Simulation summary

Formula & System & Functional & Remark & Adsorption energy before reaction (negative if bound) [eV] & Reaction energy (from the separated reactants to the product) [eV] \\
\hline
Si(100)-(2×1) surface with every surface dimer terminated by one H per atom & etch step Cl2(g) → Cl (on its neighbour Si) + Cl (on the site's own Si), with the surface's Si-Si (the named bond) parted (the first reaction of Cl2 near the Si-Si dimer bond of (*Si)2(*SiH)SiH), surface area of 1.18 nm² per cell & HSE06-D3(BJ)//r2SCAN+rVV10 with a ωB97M-V cluster correction & not checked against measurements & -0.21 & -3.60 \\